Calculated properties

According to optB88-vdW, Ga4Mo2TiHf5 (#8) (remark: doubtful: it includes the strain energy of another functional's geometry) has an alloy formation enthalpy from the Cmmm parent compounds Ti3MoGa2 and Hf3MoGa2 of 18.75 meV per atom.

According to r2SCAN meta-GGA, Pt6YB2 (#191) (on the lattice of CaPt6B2) has a mean NN distance of 2.235 Å and a ⟨d⟩ from the Y site to its 12 NNs of 3.088 Å.

According to PET-OMat-S (machine-learned potential), Zr4CN3 (#47) has a mean atomic volume of 12.4 A^3/atom.

At the PET-OMat-S (machine-learned potential) level, BiCaBaBr (#166) shows a C44 of 16.07 GPa, a Poisson's ratio (Hill) of 0.294, a longitudinal acoustic velocity (polycrystalline average) of 2.939 km s⁻¹, a S-wave velocity of the polycrystalline material of 1.589 km s⁻¹ and a Debye temperature from elastic wave velocities of 153.4 K.

At the WC level, MoNb (#38) shows an electronic density of states near the Fermi level (within about 0.2 eV) of 0.657 states/eV per atom.

At the DFT (PBEsol) level, Ru4FeMnZr2 (#139) shows a C13 of 163.3 GPa, a C33 of 308.6 GPa, a C44 of 110.8 GPa, a maximum local spin moment of 3.302 μB, a Poisson's ratio (Hill) of 0.301 and a longitudinal acoustic velocity (polycrystalline average) of 5.869 km s⁻¹.

At the r2SCAN meta-GGA level, Al2In2PN3 (#156) shows a mean atomic volume of 15.3 A^3/atom.

At the DFT-LDA level, LuTeH (#187) shows a C33 of 174.1 GPa, a C44 of 82.09 GPa, a Poisson's ratio (Hill) of 0.188, a longitudinal acoustic velocity (polycrystalline average) of 4.242 km s⁻¹, a S-wave velocity of the polycrystalline material of 2.630 km s⁻¹ and a Debye temperature from elastic wave velocities of 336.1 K.

According to r²SCAN+rVV10, Ru4S3OCl4 (#156) (remark: doubtful; without LO-TO splitting) has a highest-frequency Γ mode without LO–TO splitting of 472 cm⁻¹.

At the r2SCAN meta-GGA level, TaRu5Si4 (P4/mmm) (remark: doubtful) shows a lowest zone-centre optic mode frequency (negative when imaginary) of 22.08 cm⁻¹.

At the GW (G0W0 from HSE06) level, SrB2SiS6 (#1) shows a computed minimum direct band gap of 4.474 eV.

At the PBEsol+D3 level, Zn2CdS3 (#9) (at 4 GPa) shows a computed band gap of 1.70 eV.

According to DFT (PBEsol), NiInF6 (#148) (-1.5% uniaxial strain along [0001]) (remark: doubtful; without LO-TO splitting) has a highest-frequency Γ mode without LO–TO splitting of 575 cm⁻¹.

At the r2SCAN meta-GGA level, SrTiF6 (strontium fluorotitanate) (#225) shows a mean atomic volume of 19.7 A^3/atom.

According to HSE12, OsRbF6 (#166) (on the lattice of CsOsF6) (remark: without LO-TO splitting) has a highest-frequency Γ mode without LO–TO splitting of 698 cm⁻¹.

At the MACE-MPA-0 (machine-learned potential) level, ZnTi4C2P (#187) shows a C44 of 97.36 GPa, a Poisson's ratio (Hill) of 0.270, a longitudinal acoustic velocity (polycrystalline average) of 7.555 km s⁻¹, a S-wave velocity of the polycrystalline material of 4.243 km s⁻¹ and a Debye temperature from elastic wave velocities of 596.2 K.

At the HISS level, Bi3SbTe6 (#8) shows a computed band gap of 0.72 eV.

According to r²SCAN+D3(BJ), SnAlV2Ta2 (#12) has an electronic density of states near the Fermi level (within about 0.4 eV) of 0.725 states/eV per atom and an alloy formation enthalpy from the Imma parent compounds TaVSn and TaVAl of -19.10 meV per atom.

At the DFT (PBEsol) level, CdSr2Sb2 (#36) (+1% uniaxial strain along [001], other dimensions held) shows a computed band gap of 0.62 eV.

At the rMS-RPBEl level, GdTeCl (#129) shows a me* of 0.39 m_e.

At the PET-MAD-S 1.6 (machine-learned potential) level, GaAuBi2 (R3m) (at 6 GPa) (remark: without LO-TO splitting) shows a highest-frequency Γ mode without LO–TO splitting of 207 cm⁻¹.

According to PET-OMat-S (machine-learned potential), SnCaCu2Se3S (#8) has a mean atomic volume of 25.4 A^3/atom.

At the DFT-LDA level, Hg2Zn4S3Se3 (P3m1) (-2% uniaxial strain along [0001]) shows a mean atomic volume of 21.8 A^3/atom.

At the PET-OMat-S (machine-learned potential) level, MgIr3 (Imm2) (-2.25% biaxial strain in the (001) plane) shows an E_strain of 23.32 meV per atom and an average in-plane stress (tensile positive) of -11.53 GPa.